Ti3CuAl8 (P4/mmm) by r²SCAN => computed energy band gap 0.00 eV
RhIr4CuIn2B2 (P4/mbm) by r²SCAN => ρ_calc 14.85 g/cm³, signed distance to the hull of all other phases (positive above) 77 meV/atom, E_coh 5.71 eV per atom, DOS at the Fermi level 0.27 per eV per atom